{"formula": "InAlCa", "sg": "I4/mmm, #139", "xc": "PET-OMat-S (machine-learned potential)", "elastic stiffness c44 [GPa]": 21.30, "Poisson's ratio (Voigt–Reuss–Hill average)": 0.260, "polycrystalline P-wave velocity [km s⁻¹]": 4.235, "transverse acoustic velocity v_T in polycrystalline form [km s⁻¹]": 2.412, "θ_D from the mean sound velocity [K]": 270.1}
{"formula": "BiSbSe2Te", "sg": "P21/m, #11", "case": "pressure: 3 GPa", "xc": "PET-OMAD-S+D3(BJ) (machine-learned potential)", "min. optical phonon freq. at Γ (imag. as negative) [cm^-1]": 41.74}
{"formula": "Sr4GeS5", "sg": "I4/mmm, #139", "xc": "r²SCAN", "V/N [A^3/atom]": 26.3}
{"formula": "CdCaO2", "sg": "P4/mmm, #123", "xc": "vdW-DF-cx", "min. optical phonon freq. at Γ (imag. as negative) [cm^-1]": 129.9}